Calculated properties

We ran DFT (r2SCAN) on hexagonal ZrTa₂SiC₂ (space group P6₃mc, No. 186) and found that its theoretical density is 10.33 g cm⁻³, its ⟨dNN⟩ is 2.302 Å, its lattice parameter a is 3.225 Å, its unit cell dimension c is 18.04 Å and its ⟨d⟩ from the Si site to its 12 NNs is 2.983 Å.